First-principles data

With LAK on r²SCAN geometries, we obtain for a Zn atom (bonded to 4 O; to 6 O without the defect; 3.52 Å from the defect) at an O vacancy holding one H (charge -1; as H on metal; the missing O was bonded to 2 In and 1 Ga; nearest metals Ga at 2.0 Å, In at 2.6 Å, In at 2.9 Å, Ga at 2.9 Å and Zn at 3.3 Å) in low-density a-InGaZnO₄ model with ρ = 5.53 g·cm⁻³ (remark: such values missed their lab check; a learned potential made the glass; metals trap two of the electrons, and in HSE06 such forms are almost never as stable as charge +1) a ⁶⁷Zn quadrupole coupling constant (C_Q) of 29.1 MHz.